{"formula": "SiO2 on a 4H-SiC(11-20) substrate", "case": "C vacancy (charge +2; 0.8 Å into the 4H-SiC from the interface; nearest its centre are O at 0.3 Å, Si at 1.7 Å and Si at 1.9 Å) in a stack", "xc": "PBEsol on HSE06 geometries", "remark": "atoms' shifts narrowly missed their lab check; one small model of the interface; atoms move off their sites", "initial-state shift in the 1s binding energy of one carbon atom caused by the defect centered 2.9 Å away [eV]": 1.31, "defect-induced C 1s BE shift without final-state effects (one atom 3.0 Å from the defect center, lower signed value of the 2 site types there) [eV]": 0.98, "defect-induced C 1s XPS binding energy shift in the initial-state approximation for the one atom of the higher-valued of 2 types located 3.0 Å from the center of the defect [eV]": 1.22, "defect-induced C 1s BE shift without final-state effects (one atom 3.1 Å from the defect center, lower signed value of the 2 site types there) [eV]": 0.79, "initial-state contribution to the defect-induced C 1s binding-energy shift ΔE_B, averaged over 2 atoms 3.1 Å from the defect center (algebraically higher of 2 distinct shifts at that distance) [eV]": 1.03, "initial-state shift in the 1s binding energy of one oxygen atom caused by the defect centered 3.1 Å away [eV]": 1.34}